{"compound": "black phosphorus", "system": "V_P", "method": "HSE06", "acceptor level (0/−) below Ec [eV]": 0.51}